Computed values

Crystal & Symmetry & Case & Functional & Remark & Result \\
\hline
amorphous In-Ga oxide (In:Ga = 2:1) & - & Ga atom (bonded to 4 O; 2.63 Å from the defect) at interstitial H (charge -1; as H on metal; nearest metals Ga at 1.5 Å, Ga at 2.6 Å, Ga at 2.9 Å, In at 2.9 Å and In at 3.3 Å) & HSE06 on r2SCAN geometries & such values missed their lab check; a learned potential made the glass; usually not the lowest form at this charge; includes a lasting rearrangement of the glass & C_Q(⁷¹Ga) 13.8 MHz \\
wurtzite AlN with Hf on 18.8% of the cation sites and compensating vacancies on 6.25% of the cation sites & - & stress-free, one quasi-random Al36Hf9N48 cell, lowest unconstrained path found for polarization reversal in 48 formula units & r2SCAN+rVV10 & - & volume per cation at the transition state 22.57 Å3; axial ratio c/a of the saddle-point configuration 1.578; calculated electronic band gap (at the transition state) 3.12 eV \\
freestanding (011)-oriented HfO$_{2}$ thin film 8 cation layers thick, cut from the ferroelectric orthorhombic Pca2_1 phase & - & polar axis [001], (1×2) surface cell of 74 Å² with 1 × (OH⁻ adsorbed on the P+ surface, H⁺ on the P− surface) & r2SCAN+rVV10 & not checked against measurements & ECN of cation layer 1 from the P+ surface 5.5; ECN of cation layer 2 from the P+ surface 6.7; ECN of cation layer 3 from the P+ surface 6.6; ECN of cation layer 4 from the P+ surface 6.7; ECN of cation layer 5 from the P+ surface 6.6; ECN of cation layer 6 from the P+ surface 6.7 \\
a-In-Ga-O (cation ratio In:Ga = 1:1) & - & O atom (bonded to 3 In and 1 Ga; 3.23 Å from the defect) at an O vacancy (charge +2; the missing O was bonded to 1 In and 2 Ga; nearest metals In at 2.1 Å, Ga at 2.2 Å, Ga at 2.3 Å, Ga at 2.7 Å and Ga at 3.2 Å) & r²SCAN & not checked against measurements; a learned potential made the glass; includes a lasting rearrangement of the glass; without the cell's charged background, about 0.2 eV higher per unit of positive charge; with the core hole its sign may differ & ΔE$_{B}$(O 1s, initial state) with respect to the pristine-film O average 0.35 eV; ΔE$_{B}$(O 1s, initial state) with respect to the same site in the defect-free cell 0.09 eV \\
gas-phase dissociative electron attachment e⁻ + SiH2(SiMe3) → SiH2 + SiMe3⁻ & - & - & CCSD(T)//ωB97X-D3(BJ) & not checked against measurements & thermodynamic threshold (T = 0 K) 1.62 eV \\
the fcc Cu(111) / about 10 Å of melt-quenched TaN / fcc Cu(111) junction & - & the lowest in energy of 3 small samples, listed from the bottom up, close-packed rows parallel, the two leads aligned & GGA-PBEsol & the same calculation in r2SCAN missed its lab check; a learned potential made the glass & W$_{sep}$,rigid at the weakest cut 2.88 J/m^2; work of separation after relaxation at the weakest rigid cleavage plane 2.34 J/m^2; rigid work of adhesion of the bottom Cu/TaN interface 3.92 J/m^2; rigid-cut work of separation, TaN/upper Cu 2.88 J/m^2 \\
isolated neutral Na–Pt diatomic system & - & lowest state found, E(AB) − E(A) − E(B) & scalar-relativistic CCSD(T) & not checked against measurements; less sure, as one determinant describes the pair poorly & interaction energy at a separation of 0.8 Å 254.3 eV \\
W_2 on clean GaAs(110) & - & energetically lowest form found, including reactive binding to the surface & HSE06+D3(BJ)//r2SCAN+rVV10 & the same calculation in r2SCAN+rVV10 missed its lab check; it reacts with the surface, and a lower structure may well be missing; the program warned about an electronic state & energy per atom to break the cluster up completely into isolated adatoms on the surface 1.56 eV \\
pristine Pt(111) & - & one impact of a neutral 6.8 eV Xe atom, 30° off normal, 0 K slab, initial line of flight 0.83 and 1.94 Å from two Pt atoms of the top layer, depth z positive into the slab from the outermost host atom & r2SCAN molecular dynamics & one trajectory, not a mean & E$_{kin}$,proj(t = 126.4 fs) 1.50 eV; E$_{kin}$,proj(t = 162.4 fs) 2.16 eV; E$_{kin}$,proj(t = 198.4 fs) 2.40 eV; E$_{kin}$,proj(t = 234.4 fs) 2.41 eV; E$_{kin}$,proj(t = 270.4 fs) 2.36 eV; E$_{kin}$,proj(t = 306.4 fs) 2.32 eV \\
atomic H adsorbed on Al/Ni-terminated NiAl(110) precovered with 6.4 CN per nm² & - & 0.94 nm² cell & rev-vdW-DF2 & - & shortest interfacial H–Ni bond, adsorbate H to surface Ni 1.66 Å \\
a-InGaZnO (In:Ga:Zn = 2:1:1) & - & O atom (neighbours Ga at 1.87 Å (which has 5 O), In at 2.21 Å (6 O), In at 2.24 Å (6 O), Zn at 2.26 Å (4 O)), quenched sample no. 3, free of defects, convolved with a 1 eV broadening function, energies calibrated on the observed peak of ZnO & r2SCAN with a full core hole & not checked against measurements; a learned potential made the glass & O K-edge XANES peak height (absolute cross section, peak 1 of 3) 1.32 Mb; O K-edge XANES peak height (absolute cross section, 2nd of 3 peaks) 0.64 Mb; σ$_{peak}$ (O K-edge XAS, peak 3 of 3) 0.47 Mb \\
sinoite (disilicon dinitride oxide) & - & F$_{O}$-V$_{N}$ pair, charge +1, spin 1/2, about C1 symmetry, nucleus: F with 1 Si at 1.66 Å, part of the defect, 3.23 Å from the atom with the most spin & r2SCAN on HSE06 geometries & this charge is never the stable one & integrated spin magnetization in the atom's Voronoi volume 0.019 electrons \\
HF adsorbed at the a-Al$_{2}$O$_{3}$ surface with an F density of 7.2 per nm² & - & coverage 0.90 × 10¹⁴ cm⁻², molecular state & RPA@PBEsol//r2SCAN+rVV10 & not checked against measurements; one small patch, and a learned potential made the glass; the surface is metastable, as it has a lower form; at best metastable, as a reacted form is lower in r2SCAN+rVV10; a bond of the surface opens & E$_{ads}$ (negative for stable adsorption) -0.80 eV \\
the gas-phase dissociative ionization e⁻ + AlCl3(OH2) → AlCl2(OH2)⁺ + Cl + 2 e⁻ & - & - & ωB97M-V//ωB97X-D3(BJ) & not checked against measurements & thermodynamic threshold (T = 0 K) 11.52 eV \\
HfCl$_{4}$ adsorbed on amorphous SiO$_{2}$ with 2.1 OSiMe3 and 2.1 OH per nm² & - & coverage 0.69 × 10¹⁴ cm⁻², molecular state & RPA+rSE@PBEsol//r2SCAN+rVV10 & not checked against measurements; distant slab atoms move, so it may depend on the cell's size; one small patch, and a learned potential made the glass; the surface is metastable, as it has a lower form & E$_{ads}$ (negative for stable adsorption) -1.46 eV \\
polar orthorhombic (Pca21) ZrO2 & - & stress-free & HSE & not checked against measurements & mean electronic dielectric constant 4.69 \\
gas-phase reaction Zr(SiCl3)(NMe2)3 → Zr(NMe2)3 + SiCl3 & - & - & a collision-limit estimate on CCSD(T)//PBE0-D3(BJ) & not checked against measurements & log10 of an upper bound on the high-pressure rate constant in s⁻¹ at 200 °C -16.5; log10 of an upper bound on the high-pressure rate constant in s⁻¹ at 300 °C -10.1; log10 of an upper bound on the high-pressure rate constant in s⁻¹ at 400 °C -5.6 \\
polar Pca2₁ phase of HfO$_{2}$ with 3.12 cat.% Be and compensating vacancies on 1.56% of O sites & - & single-domain (001) epitaxial film at +2% in-plane biaxial strain, single Hf$_{31}$BeO$_{63}$ SQS, 1 ∥ long axis, 3 ∥ polarization defined relative to the fluorite phase & r2SCAN+rVV10 & not checked against measurements & d$_{33}$,f along the film normal -7.04 pm/V \\
pristine W(110) & - & reaction C2H3O2* + H2 → AcOH + H* at a full inhibitor layer of acetic acid (bound by AcOH → C2H3O2* + ½ H2; 7.4 per nm²), at a gas pressure of 10 Pa, in a 1.48 nm² simulation cell & transition-state theory on rev-vdW-DF2//r2SCAN+rVV10 & r2SCAN+rVV10 missed its lab check on layers' densities and losses & Arrhenius activation energy of the reaction from the adsorbed state at 250 °C 1.73 eV; log10 of the rate constant from the adsorbed state in s⁻¹ at 250 °C -6.4; log10 of the rate constant of the reverse reaction in s⁻¹ at 250 °C 6.9; log10 of the reaction probability at 250 °C -18.9 \\
ferroelectric orthorhombic phase of ZrO$_{2}$ with 6.25% Si on cation sites, the dopants filling neighbouring cation layers perpendicular to [010] one after another & - & no external stress, supercell composition Zr$_{30}$Si$_{2}$O$_{64}$ & GGA-PBEsol & not checked against measurements & a lattice parameter 5.266 Å; lattice constant b 5.027 Å; c lattice parameter 5.064 Å \\
OH⁻ formation via the gas-phase ion-pair process Nb(OH) + e → OH⁻ + Nb⁺ + e & - & - & r2SCAN-D4//ωB97X-D3(BJ) & not checked against measurements; an atom's spin-orbit lowering may be too small & thermodynamic threshold (T = 0 K) 10.10 eV \\
amorphous Ga-Zn oxide (Ga:Zn = 2:1) & - & Ga atom (bonded to 5 O; to 4 O without the defect; 3.83 Å from the defect) at an O vacancy holding one H (charge +1; as H on metal; the missing O was bonded to 2 Ga and 1 Zn; nearest metals Ga at 1.8 Å, Zn at 2.0 Å, Ga at 2.5 Å, Zn at 3.1 Å and Ga at 3.3 Å) & r²SCAN & such values missed their lab check; a learned potential made the glass & C_Q(⁷¹Ga) -13.2 MHz; asymmetry η$_{Q}$ of the quadrupole coupling tensor 0.18 \\
Se(SiMe3)2 adsorbed on bare Cu(111) & - & coverage 0.67 × 10¹⁴ cm⁻², molecular state & rev-vdW-DF2 & the same calculation in r2SCAN+rVV10 missed its lab check; at best metastable, as a reacted form is lower in r2SCAN+rVV10 & E$_{ads}$ (negative for stable adsorption) -1.00 eV \\
orthorhombic Hf$_{0.5}$Zr$_{0.5}$O$_{2}$(100) film on an amorphous Al$_{2}$O$_{3}$ substrate & - & O atom (bonded to 2 Hf at 2.08 to 2.22 Å and 2 Zr at 2.10 to 2.44 Å; 2.8 Å into the orthorhombic Hf0.5Zr0.5O2 from the interface) in a stack & HSE & one small model of the interface; the alloy is an ordered stand-in & net charge on O from ground-state IAO population analysis -0.78 e \\
Si(001)–SiO$_{2}$ interface model 3 & - & Si atom (bonded to 1 H at 1.50 Å and 4 O at 1.68 to 1.76 Å; bonded to the added H; 3.2 Å into the amorphous SiO2 from the interface) at interstitial H (charge -1; 4.5 Å into the amorphous SiO2 from the interface) in a stack & PBEsol ΔSCF on HSE06 geometries & atoms' shifts narrowly missed their lab check; one small model of the interface; the frozen core made Si's shifts 12% too large in test molecules; includes this model's interface dipole & Si 2p XPS chemical shift from the mean binding energy inside the defect-free silicon 1.55 eV; silicon 2p chemical shift excluding final-state screening, referred to the average photoemission line inside the Si without the defect -0.35 eV; core-hole relaxation contribution to the Si 2p photoelectron binding-energy shift, with zero at the mean line inside the defect-free silicon 1.90 eV \\
zinc-blende SiGe & F-43m & interstitial Ag, an ordered alloy, in the lowest form on its migration path & r²SCAN & not checked against measurements & defect relaxation volume in charge state +1 at E$_{F}$ = E$_{VBM}$ 16.7 Å3; charge-state +1 relaxation volume, Fermi level pinned to the conduction band edge 13.9 Å3 \\
the reaction cyclo[CCHCHCHCH]* → CHCHCHCHC* on C54-TiSi2(111) & - & - & non-spin-polarized r2SCAN+rVV10//rev-vdW-DF2 & the same calculation in rev-vdW-DF2 missed its lab check; these minima needn't be the lowest & intrinsic forward barrier from the minimum immediately before the transition state 1.134 eV; reverse activation barrier from the local minimum immediately after the transition state 0.505 eV \\
surface reaction CH$_{3}$C(O)CHCHCHCH(ads) + O(ads) → CH$_{3}$C(O)CHCHCHC(ads) + OH(ads) on Ru(0001) & - & - & rev-vdW-DF2 & this method missed its lab check; close to its periodic image, so may depend on the cell's size & activation barrier from reactants adsorbed at infinite separation 1.42 eV \\
first TS of the aqueous ZrF$_{3}$-OZr(OH)$_{3}$ + HCl reaction (Zr-O bond breaking, cluster model of ZrO$_{2}$) & - & 3 further explicit waters, etchant at 1 mol/L, its parts already together, a path on which the metal first binds the new group; at this point: Zr-Cl forms & B3LYP-D4/C-PCM & - & interatomic distance r(Zr-O) for the bond to the departing group 2.070 Å; imaginary-mode frequency ν$_{i}$ (magnitude) 58 cm-1; Zr···Cl distance for the bond being formed 3.639 Å; attack angle relative to the bond to the leaving group 73 degrees \\
gas-phase dissociation AlHEt2 → AlEt2 + H & - & - & B2GP-PLYP-D3(BJ)//ωB97X-D3(BJ) & not checked against measurements & bond dissociation energy D_0 3.51 eV \\
a-InGaZnO (In:Ga:Zn = 3:1:2) & - & O atom (bonded to 3 In; 3.11 Å from the defect) at interstitial H (charge -1; as a hydroxyl; nearest metals In at 2.6 Å, In at 2.7 Å, In at 3.0 Å, In at 3.0 Å and In at 3.1 Å) & r²SCAN & not checked against measurements; a learned potential made the glass; the structure isn't a minimum in HSE06; it may ionize in a larger cell; metals trap two of the electrons, and in HSE06 such forms are almost never as stable as charge +1; includes a lasting rearrangement of the glass; without the cell's charged background, about 0.2 eV higher per unit of positive charge; with the core hole its sign may differ & ΔE$_{B}$(O 1s, initial state) with respect to the pristine-film O average -0.41 eV; ΔE$_{B}$(O 1s, initial state) with respect to the same site in the defect-free cell 0.11 eV \\
gas-phase dissociative ionization e⁻ + SiMe2(SiMe3) → SiMe(SiMe3) + CH3⁺ + 2 e⁻ & - & - & CCSD(T)//ωB97X-D3(BJ) & not checked against measurements & thermodynamic threshold (T = 0 K) 12.69 eV \\